compound; space group; case; method; remark; result
gas-phase dissociative ionization e⁻ + n-C5H12 → CH3CHCH2CH2CH3⁺ + H + 2 e⁻; -; parent molecule: pentane; B2GP-PLYP-D3(BJ)//ωB97X-D3(BJ); this method's mean absolute error is over its lab check's limit; thermochemical threshold energy at 0 K 11.12 eV
cubic elemental silicon; Fd-3m; K in an interstitial site at the intrinsic (111) stacking fault, defect charge +1, most favorable bulk site taken as zero; HSE06 on r2SCAN geometries (VASP); not checked against measurements; site energy (1.6 Å from the fault's middle, beside 6 Si) -1.559 eV
low-density amorphous InGaZnO4 (5.24 g/cm³); -; "In atom (with a share of the trapped electrons; neighbours O at 2.09, 2.14 and 2.18 Å; nearest metal In at 2.90 Å; 3.9 Å from the defect) at an O vacancy holding one H (charge -1; as H on metal; the missing O was bonded to 2 Ga and 1 Zn; nearest metals Ga at 1.8 Å, Ga at 1.9 Å, Zn at 2.4 Å, Zn at 3.1 Å and Zn at 3.3 Å)"; DFT-r2SCAN; "such values missed their lab check, which had only other elements; a learned potential made the glass; metals trap two of the electrons, and in HSE06 such forms are almost never as stable as charge +1; the sign means little, as η is near 1"; "quadrupole coupling C_Q of ¹¹⁵In 442 MHz; field-gradient asymmetry η 0.89"
indium monoarsenide; -; boron atom occupying an arsenic lattice site; r2SCAN+rVV10 with HSE06 band edges; "a further charge may be stable; this method missed its lab check"; highest stable charge 0.00 e
PH2 adsorbed on Si-terminated PtSi(011) (axes b < a < c); -; -; RPBE//rev-vdW-DF2; the same calculation in rev-vdW-DF2 missed its lab check; formation energy (against PH3(g) and H2(g)) -0.69 eV
In/Nb co-substituted Pca2₁ ZrO2 (In on 6.25% of cation sites, Nb on 6.25% of cation sites); -; zero stress, single Zr28In2Nb2O64 SQS, single domain, axis 1 ∥ long axis, axis 3 ∥ P (fluorite reference); r2SCAN+rVV10; not checked against measurements; "piezoelectric constant e33 -1.72 C/m²; piezoelectric constant e31 -2.09 C/m²; piezoelectric constant e32 -1.95 C/m²; piezoelectric constant e15 -0.29 C/m²; piezoelectric constant e24 0.75 C/m²"
gaseous ZnHBr; -; -; PBE0-D3(BJ); -; "Zn-H distance (centre to ligand) 1.508 Å; Zn-Br distance (centre to ligand) 2.218 Å; intrinsic atomic orbital charge on the central Zn 1.13 e; Bader charge on the central Zn 0.83 e"
Al2O3 layer on the (0001) surface of Al0.25Ga0.75N; -; "Al atom (bonded to 2 O at 1.79 to 1.94 Å and 2 N at 1.87 to 1.89 Å; 2.0 Å from the defect's centre; 0.8 Å into the Al0.25Ga0.75N from the interface at the Ga face (0001) of Al0.25Ga0.75N) at an N vacancy (charge +3; 1.5 Å into the Al0.25Ga0.75N from the interface at the Ga face (0001) of Al0.25Ga0.75N) in a stack"; DFT-HSE06; "one small model of the interface; the glass has partly ordered; includes a wider rearrangement of the stack; atoms move off their sites"; intrinsic-atomic-orbital (IAO) charge of Al (ground state) 1.20 e
amorphous In-Ga-Zn oxide (In:Ga:Zn = 5:1:3); -; "O atom (bonded to 2 In and 2 Zn; 3.51 Å from the defect) at interstitial H (charge -1; as a hydroxyl; nearest metals Zn at 2.4 Å, Zn at 2.4 Å, In at 2.7 Å, In at 2.7 Å and Ga at 2.7 Å)"; HSE06 on r2SCAN geometries; "such values missed their lab check; a learned potential made the glass; it may ionize in a larger cell; metals trap two of the electrons, and in HSE06 such forms are almost never as stable as charge +1"; quadrupole coupling C_Q of ¹⁷O -3.24 MHz
gas-phase reaction [GaFCl2]2 → 2 GaFCl2; -; -; PBE0-D3(BJ); -; "dissociation enthalpy at 298 K 150.0 kJ/mol; reaction entropy at 298 K and 1 bar 192 J/(mol K)"
gas-phase abstraction Rh(MeCp)(chd) + H → Rh(cyclo[C(CH2)CHCHCHCH])(chd) + H2; -; chd: 1,3-cyclohexadiene; transition-state theory with Eckart tunneling on PW6B95-D3(BJ)//ωB97X-D3(BJ); not checked against measurements; "log10 of the rate constant in cm³ molecule⁻¹ s⁻¹ (100 °C, high-pressure limit) -13.3; log10 of the rate constant in cm³ molecule⁻¹ s⁻¹ (200 °C, high-pressure limit) -12.9; log10 of the rate constant in cm³ molecule⁻¹ s⁻¹ (300 °C, high-pressure limit) -12.6; log10 of the rate constant in cm³ molecule⁻¹ s⁻¹ (400 °C, high-pressure limit) -12.4"
scission of CH2N(CH)CHC* into CH2N(C)CHC* and H* on the (100) face of the δ phase of Ni2Si terminated by Ni (axes b < a < c); -; -; harmonic transition-state theory on r2SCAN+rVV10//rev-vdW-DF2; the same calculation in rev-vdW-DF2 missed its lab check on barriers; "log10 of the forward rate constant in s⁻¹ (200 °C) 7.4; log10 of the forward rate constant in s⁻¹ (300 °C) 8.4; log10 of the forward rate constant in s⁻¹ (400 °C) 9.1; log10 of the backward rate constant in s⁻¹ (300 °C, per site at unit coverages) 10.9"
amorphous HfO2 with 6.7 OH per nm²; -; "reaction [C2H3O2]* + Hf(NEtMe)4 → NEtMe* + [C2H3O2]Hf(NEtMe)3* (Hf(NEtMe)4 = tetrakis(ethylmethylamido)hafnium) at a full inhibitor layer of acetic acid (bound by AcOH + OH* → C2H3O2* + H2O; 6.7 per nm²), less one molecule per cell,, 1.19 nm² cell, gas at 10 Pa"; transition-state theory on rev-vdW-DF2//r2SCAN+rVV10; "not checked against measurements; an unconfirmed saddle; crowded by its periodic images; one patch of a glass that a learned potential made; with estimated vibrations"; log10 of the rate constant of the reaction from the adsorbed state in s⁻¹ (250 °C) -5.9
gaseous InMe2⁻; -; anion of: dimethylindium; ωB97M-V//ωB97X-D3(BJ); -; ground-state spin multiplicity 1
3C-carborundum; F-43m; cobalt atom occupying a carbon lattice site, under the most favourable growth conditions for the dopant, Δμ_Co = -0.4 eV and Δμ_C = 0 eV relative to the elemental phases; r2SCAN with HSE06 band edges; "an unsure finite-size correction; not checked against measurements"; formation energy with Fermi level at valence band top (charge +3) 2.75 eV
CHCCCH adsorbed on Mo(110); -; -; detailed balance with unit sticking on RPBE//rev-vdW-DF2; the same calculation in rev-vdW-DF2 missed its lab check on binding energies; "log10 of the desorption rate constant in s⁻¹ (200 °C) -30.2; log10 of the desorption rate constant in s⁻¹ (300 °C) -21.7; log10 of the desorption rate constant in s⁻¹ (400 °C) -15.8"